First-principles data

compound & system & functional & remark & result \\
\hline
gas-phase dissociation Sb(OMe)2⁻ → Sb(OMe)⁻ + OCH3 & - & ωB97M-V//ωB97X-D3(BJ) & not checked against measurements & dissociation energy at 0 K 2.85 eV \\
substrate-free alpha-Al$_2$O$_3$ film (R-3c corundum) with (0001) orientation and 8 layers of cations & 4.8 × 4.8 × 13.0 Å cell setting, each surface with 1 × (2 N in place of 3 O) per 20 Å² cell & r²SCAN+rVV10 & not checked against measurements; it may have no barrier to the lower form; only metastable & change from the bulk in the spacing between cation layers 1 and 2 (counted from the face with the higher vacuum level) -33.8 %; change from the bulk in the spacing between cation layers 2 and 3 (counted from the face with the higher vacuum level) -2.7 %; change from the bulk in the spacing between cation layers 3 and 4 (counted from the face with the higher vacuum level) 2.8 %; change from the bulk in the spacing between cation layers 4 and 5 (counted from the face with the higher vacuum level) -0.4 %; change from the bulk in the spacing between cation layers 5 and 6 (counted from the face with the higher vacuum level) -1.2 %; change from the bulk in the spacing between cation layers 6 and 7 (counted from the face with the higher vacuum level) 8.3 % \\
pair of neutral Be and Ge atoms in vacuum & lowest electronic state found, relative to the separated-atom limit & scalar-relativistic r²SCAN & not checked against measurements & interaction energy (0.35 Å apart) 736.4 eV; interaction energy (0.4 Å apart) 536.6 eV; interaction energy (0.45 Å apart) 398.1 eV; interaction energy (0.5 Å apart) 296.9 eV; interaction energy (0.6 Å apart) 167.8 eV; interaction energy (0.7 Å apart) 99.06 eV \\
free pair of neutral calcium atoms & lowest-lying state found, central collision (b = 0), energy in the centre-of-mass frame & scalar-relativistic ωB97M-V & not checked against measurements & distance of closest approach (at 1000 eV) 0.4783 Å; distance of closest approach (at 3000 eV) 0.3124 Å \\
amorphous mixed oxide of indium, gallium and zinc in the atomic proportions 1:1:2 & metal with a share of the trapped electrons at an O vacancy holding one H (charge -1; with two electrons trapped on metals) & r²SCAN ΔSCF & not checked against measurements; a learned potential made the glass; without the cell's charged background, about 0.2 eV higher per unit of positive charge; most sites may ionize in a larger cell; most sites include a lasting rearrangement of the glass; most sites are probably less stable than at charge +1 & core-level In 3d binding-energy shift (relative to its element's mean in the defect-free film, mean over 14 sites where that is In) -0.35 eV; core-level In 3d binding-energy shift (relative to its element's mean in the defect-free film, lowest of 14 sites where that is In) -0.72 eV; core-level In 3d binding-energy shift (relative to its element's mean in the defect-free film, highest of 14 sites where that is In) 0.00 eV; core-level In 3d binding-energy shift (relative to its element's mean in the defect-free film, mean over the 3 sites where it's bonded to 3 O) -0.13 eV; core-level In 3d binding-energy shift (relative to its element's mean in the defect-free film, mean over the 9 sites where it's bonded to 4 O) -0.45 eV \\
amorphous mixed oxide of indium, gallium and zinc in the atomic proportions 1:2:1 & O atom (bonded to 1 Ga and 2 Zn; 3.78 Å from the defect) at interstitial H (charge -1; as a hydroxyl; nearest metals Zn at 2.5 Å, Zn at 2.5 Å, Zn at 2.5 Å, Ga at 3.2 Å and Ga at 3.2 Å) & LAK on r²SCAN geometries & such values missed their lab check; a learned potential made the glass; metals trap two of the electrons, and in HSE06 such forms are almost never as stable as charge +1; includes a lasting rearrangement of the glass & quadrupole coupling C_Q of ¹⁷O 2.79 MHz \\
gaseous Ta(NEt)Br3 & name: tribromo(ethylimido)tantalum & B2GP-PLYP-D3(BJ)//ωB97X-D3(BJ) & not checked against measurements & vertical ionization energy 9.72 eV; adiabatic ionization energy 9.21 eV; vertical electron affinity 0.80 eV; adiabatic electron affinity 1.17 eV; anion vertical detachment energy 1.59 eV \\
4H-silicon carbide & Mo$_{Si}$ center, Wyckoff 2a site, 4-fold coordinated by C, mean neighbour distance 1.88 Å & DD-RSH-CAM & - & emission width at 300 K (electron capture at charge +1) 0.44 eV \\
SiH$_4$ on the bare surface of amorphous InGaZnO$_4$ & adsorbed without dissociation, 0.86/nm² & r²SCAN+rVV10 & one small patch, and a learned potential made the glass; at best metastable, as a reacted form is lower in r2SCAN+rVV10 & shortest bond from adsorbate H to surface Zn 1.86 Å; largest change in Si-H bond length on adsorption 0.051 Å \\
bare Al(111) & Cl atom (bonded to Al of the surface) of the adsorbed product of the step MoOCl4 → MoOCl3* + Cl*, coverage 0.91 per nm² & RPBE ΔSCF on r²SCAN+rVV10 geometries & not checked against measurements; the product may have lower forms & core-level Cl 2p3/2 binding-energy shift (relative to Cl bonded to Mo in gaseous MoOCl4, after adding the adsorbate-free surface's work function) -3.74 eV \\
bare GaAs(110) surface & reaction Zn(CH3)2(g) → ZnCH3* + CH3* (dissociative adsorption; ZnCH3 goes to the As atom and CH3 to the Ga atom) at two top atoms that surface each other across a trough (bare Ga and bare As), surface supercell of 1.35 nm² & transition-state theory on rev-vdW-DF2//r²SCAN+rVV10 & r2SCAN+rVV10 missed its lab check on barriers & log10 of the rate of crossing the barrier in s⁻¹ (from the gas at 1 Torr, per free site, 400 °C) 4.0; log10 of the rate of crossing the barrier in s⁻¹ (from the gas at 1 Torr, per free site, 550 °C) 3.7; log10 of the rate of crossing the barrier in s⁻¹ (from the gas at 1 Torr, per free site, 700 °C) 3.5; log10 of the rate constant of crossing the barrier in s⁻¹ (from the adsorbed state, 400 °C) 11.9; log10 of the rate constant of crossing the barrier in s⁻¹ (from the adsorbed state, 550 °C) 12.0; log10 of the rate constant of crossing the barrier in s⁻¹ (from the adsorbed state, 700 °C) 12.1 \\
the reaction Hf(HI)(NH)* → Hf(NH)* + HI* on Hf/N-terminated HfN(100) & - & harmonic transition-state theory on r²SCAN+rVV10//rev-vdW-DF2 & the same calculation in rev-vdW-DF2 missed its lab check on barriers; the program warned about an electronic state; freeing the products takes more than this barrier; a reactant or product has no intact minimum; further bonds break past the saddle & log10 of the forward rate constant in s⁻¹ (200 °C) 6.1; log10 of the forward rate constant in s⁻¹ (300 °C) 7.3; log10 of the forward rate constant in s⁻¹ (400 °C) 8.0 \\
gas-phase reaction Li(OAc) → Li + OAc & - & a collision-limit estimate on PBE0-D3(BJ) & not checked against measurements & log10 of an upper bound on the high-pressure rate constant in s⁻¹ (200 °C) -36.0; log10 of an upper bound on the high-pressure rate constant in s⁻¹ (300 °C) -26.8; log10 of an upper bound on the high-pressure rate constant in s⁻¹ (400 °C) -20.4 \\
HCOOH on hydroxylated m-HfO$_2$(-111) (2.3 terminal OH, 2.3 bridging OH, 2.3 H$_2$O per nm²) & coverage 0.76 per nm², reacted: split into CHO2 (on Hf) and H (on O), 1 O-H bond opened & RPBE-D3//r²SCAN+rVV10 & not checked against measurements; other products may be lower & reactive adsorption energy from the gas (negative if exothermic) -1.25 eV \\
the aqueous oxidation of the Si-Si bond of SiH3-SiH3 (a cluster model of silicon) by H2O2 with HCl & 3 further explicit waters, etchant at 1 mol/L, its parts already together, one-step oxidation & r²SCAN-D4/SMD//B3LYP-D4 & this method missed its lab check & Gibbs energy of the reactant complex relative to the separated reactants (25 °C) 33.8 kJ/mol; Gibbs energy of the transition state relative to the separated reactants (2 Si-O bonds form, Si-Si breaks, O-O breaks and H transfer, 25 °C) 87.8 kJ/mol; Gibbs energy of the product complex relative to the separated reactants (25 °C) -465.8 kJ/mol \\
[Cu(C$_3$H$_5$NO$_2$S)(H$_2$O)]⁻(aq) & distorted T-shaped, singlet, ligand bound by 1 amine N and 1 thiol S; ligand, in any protonation state: L-cysteinate & B3LYP-D4/C-PCM with no outer waters & - & bond length from Cu to the ligand's amine N 2.189 Å; bond length from Cu to the ligand's thiol S 2.209 Å; bond length from Cu to water 2.038 Å \\
H/GaN(000-1) & reaction SiH4(g) + H* → SiH3* + H2(g) (exchange with a surface group; the molecule's H atom bonds to the surface group's H atom, and the rest of the molecule stays on the surface) at a surface N atom, three out of four top-layer atoms carry H, 1.05 nm² simulation cell & RPBE//r²SCAN+rVV10 & not checked against measurements & activation barrier (from the adsorbed state) 0.84 eV; transition-state energy (relative to the separated reactants) 1.07 eV; reverse barrier (from the adsorbed products) 0.85 eV; overall barrier (largest rise from any state to a later one, desorption included) 1.07 eV \\
amorphous SiO2 with 4.1 OH per nm² & band of the torsion of OH bonded to Si (one mode per cell) at the reacting site after the step O-H* + Si(nPr)(OMe)3 → O-Si(nPr)(OMe)2* + MeOH, 1.5 nm² cell & rev-vdW-DF2 & not checked against measurements; one small patch, and a learned potential made the glass; the product may have lower forms; less sure, as it couples to atoms that were held & infrared intensity (per cell, field normal to the surface) 0.7 km/mol \\
shorted capacitor of wurtzite Al0.67Sc0.33N (0001) on Pt(111) and under Ti-ended TiN(111) & 8 cation planes thick, ordered alloy with zigzag chains of the rarer cation, fcc Pt and rock-salt TiN strained to fit the film, abrupt single-domain model, polarized toward the top interface & TASK on r²SCAN+rVV10 geometries & not checked against measurements; the top electrode is strained by up to 5.6% & out-of-plane electric field in the film (negative if it opposes the polarization) -1.4 MV/cm \\
amorphous mixed oxide of indium, gallium and zinc in the atomic proportions 1:3:2 & O atom (neighbours Ga at 1.84 Å (which has 4 O), In at 2.03 Å (5 O), Zn at 2.13 Å (5 O); 2.58 Å from the defect) at interstitial H (charge -1; as H on metal; nearest metals Zn at 1.7 Å, In at 1.8 Å, Ga at 2.8 Å, In at 3.2 Å and Zn at 3.2 Å) & LAK on r²SCAN geometries & such values missed their lab check; a learned potential made the glass; the structure isn't a minimum in HSE06; usually not the lowest form at this charge & quadrupole coupling C_Q of ¹⁷O 2.48 MHz; field-gradient asymmetry η 0.80 \\
an adatom of Sb on free-standing monolayer 1T-ZrSe2 & - & HSE06 & depends on the cell's size; such values missed their lab check & transition level above valence band (0/-1) 1.07 eV; transition level below conduction band (0/-1) 0.13 eV; transition level relative to the vacuum level (0/-1) -5.10 eV \\
the gas-phase ion-pair formation e⁻ + 2-C5F8 → CF3CCCF2⁻ + CF3⁺ + e⁻ & parent molecule: octafluoro-2-pentyne & r²SCAN-D4//ωB97X-D3(BJ) & not checked against measurements & thermochemical threshold energy at 0 K 10.18 eV \\
AbA-BaB-AbA polytype of 3-layer MoSe$_2$ & stacking sequence read from the bottom up, capital letters denote anions & r²SCAN+rVV10 & - & spacing between the facing atomic planes of layers 1 and 2 (from the bottom) 3.250 Å; spacing between the facing atomic planes of layers 2 and 3 (from the bottom) 3.250 Å \\
Al$_2$O$_3$ on the In-terminated InAs(001) surface & model's 3 In atoms bonded to three O and two As in the InAs in a stack & PBEsol on HSE06 geometries & atoms' shifts narrowly missed their lab check; one small model of the interface & mean initial-state In 3d binding-energy shift (relative to the mean line inside the InAs) -0.25 eV; lowest initial-state In 3d binding-energy shift (relative to the mean line inside the InAs) -0.45 eV; highest initial-state In 3d binding-energy shift (relative to the mean line inside the InAs) -0.13 eV \\